Computed values

Compound  Symmetry  Theory  Bulk modulus [GPa]
LiYPdSi  F-43m  BEEF-vdW  93
Mg4Nb2Pd3Au3  I4/mmm  PBEsol  126
Ti2CuAl  Pmmm  PBEsol  129
Ag2Zn3  P-3m1  PET-MAD-S 1.6 (machine-learned potential)  80
MnFePt2Ni8  C2/m  PET-OMat-S (machine-learned potential)  139
Fr2AsIBr4  I4mm  PBEsol  10
W3TiRh2  Fmm2  PET-MAD-S 1.6 (machine-learned potential)  251
IrNiSn4  P4/mmm  PBEsol  112
InGa3Al2P6  Pmm2  PET-OMAD-S (machine-learned potential)  77
KNaCa2F2Br4  Amm2  PBEsol  25
ScZr2AgCu2Al3  Amm2  PBEsol  120
La3Pt6CuAu2  C2/m  PET-OMat-S (machine-learned potential)  122
MgPb5  P-62m  PBEsol  45
MgPtCu4  F-43m  PBEsol  153
Nb5Ni  Cmmm  PBEsol  189
CaSc2Cu3  P4/mmm  PET-OMat-S (machine-learned potential)  65
Pd5PtCu2  I4/mmm  PBEsol  206
AsP3Te6  Cm  PET-MAD-S 1.6+D3(BJ) (machine-learned potential)  23
TiMo2AlC2  P63/mmc  PBEsol  234
Mg2Sc6C  Fm-3m  PBEsol  63
Mg2CdHgTe4  P3m1  SevenNet-l3i5+D3(BJ) (machine-learned potential)  37
TlCdRhF6  P312  PBEsol  34
PbCdSn2Se4  C2/m  PET-MAD-S 1.6 (machine-learned potential)  46
CaMgGa3  I-4m2  HSE12  54
IrCu2Al  P2/m  PBEsol  200
Sr2CuGa3  P-6m2  PBEsol  46
CaCuAl  P-62m  PET-MAD-S 1.6 (machine-learned potential)  59
B4As3P  P-43m  GFN1-xTB (tight binding)  156
Li2CaMgBrCl5  P1  PET-MAD-S 1.6+D3(BJ) (machine-learned potential)  33
Rb2CdGeS4  I-4  HSE06  27
LiAgPb2Cl6  R3  PBEsol  26
Au3BiSe4  I-42m  PBEsol  66